DFT results

SiCl$_3$I adsorbed on the Si-terminated C54-TiSi$_2$(111) surface precovered with 8.8 Si atoms/nm², 1.36 nm² surface supercell; r²SCAN+rVV10//rev-vdW-DF2 (remark: the same calculation in rev-vdW-DF2 missed its lab check on clean surfaces); E$_{ads}$ (negative if bound): -0.48 eV; weakening of adsorption relative to the clean surface (positive if weaker): -0.01 eV
monoclinic HfO$_2$(001) slab supported on non-crystalline SiO$_2$, Si atom (bonded to 1 H at 1.55 Å and 3 O at 1.60 to 1.63 Å; bonded to the added H; 0.8 Å into the amorphous SiO2 from the interface) at an O vacancy with added 2 H (charge +2; 0.1 Å into the monoclinic HfO2 from the interface) in a stack; PBEsol ΔSCF on HSE06 geometries (remark: atoms' shifts narrowly missed their lab check; one small model of the interface; the frozen core made Si's shifts 12% too large in test molecules); Si 2p BE shift vs. the same atom without the defect: 0.69 eV; initial-state component of the Si 2p CLS vs. the same atom in the defect-free cell: 0.83 eV; screening part of the defect-induced Si 2p core-level shift (same atom, with vs. without the defect): -0.14 eV
low-density a-InGaZnO$_4$ (ρ = 5.53 g/cm³), Zn atom (neighbours O at 1.91, 1.93, 2.07 and 2.08 Å; nearest metal Ga at 2.81 Å; 3.98 Å from the defect) at interstitial H (charge 0; as H on metal; nearest metals Zn at 1.7 Å, In at 2.4 Å, Zn at 2.7 Å, Zn at 3.0 Å and Zn at 3.8 Å); LAK on r²SCAN geometries (remark: a learned potential made the glass; the structure isn't a minimum in HSE06; the isotropic part lacks core polarization; this form is never the stable one in HSE06); a$_{iso}$(⁶⁷Zn): 9.1 MHz; zinc-67 principal hyperfine parameter A of smallest magnitude: 7.0 MHz; ⁶⁷Zn hyperfine principal value (intermediate in magnitude): 8.7 MHz; ⁶⁷Zn hyperfine principal value (largest in magnitude): 11.7 MHz
a-In-Zn-O (cation ratio In:Zn = 2:1), In atom (bonded to 4 O and 1 H; to 5 O without the defect; 1.82 Å from the defect) at interstitial H (charge -1; as H on metal; nearest metals Zn at 1.7 Å, In at 1.8 Å, Zn at 3.0 Å, In at 3.2 Å and In at 3.3 Å); HSE06 on r²SCAN geometries (remark: such values missed their lab check, which had only other elements; a learned potential made the glass; usually not the lowest form at this charge); ¹¹⁵In C_Q: 186 MHz